Computed values

Ru2Ir, (0001) film, about 13 Å thick ({111} on the underlying cubic axes), with Fe for the outermost Ru by revPBE => D(E) averaged from about 0.2 eV below to about 0.2 eV above EF 1.200 states/eV per atom, spin polarization ratio near the Fermi energy -30.67 %, highest spin magnetic moment among all atomic sites 2.783 Bohr magnetons
Ca₂AgZn (space group #38) by GGA-PBEsol => D(E) averaged from about 0.2 eV below to about 0.2 eV above EF 0.664 states/eV per atom, avg. Fermi velocity vF 4.703 10⁵ m/s, Voigt–Reuss–Hill shear modulus 15.97 GPa, Young's modulus E in the Hill approximation 41.95 GPa, ν (Hill average) 0.314, isotropic aggregate VP 3.793 km s⁻¹
NiAl3 (space group R-3m), (11-20) surface, 7.1 Å film by GGA-PBEsol => D(E) averaged from about 0.2 eV below to about 0.2 eV above EF 0.486 states/eV per atom
In₂AlP₂Sb (space group #107), (100)-oriented surface, 5.6 Å film by r²SCAN (remark: doubtful) => D(E) averaged from about 0.2 eV below to about 0.2 eV above EF 0.426 states/eV per atom
δ′-NbN (space group P63/mmc), (10-10) surface, 10.2 Å film by r²SCAN => D(E) averaged from about 0.2 eV below to about 0.2 eV above EF 0.394 states/eV per atom
C54 TiGe₂ (space group #70) by rev-vdW-DF2 => D(E) averaged from about 0.2 eV below to about 0.2 eV above EF 0.373 states/eV per atom
Ti₄HgPbC₂ (space group #187), (11-20)-oriented surface, 7.8 Å film by r²SCAN => D(E) averaged from about 0.2 eV below to about 0.2 eV above EF 0.737 states/eV per atom
NiAl (space group #166), (11-20)-oriented surface, 4.1 Å film by GGA-PBE => D(E) averaged from about 0.2 eV below to about 0.2 eV above EF 0.908 states/eV per atom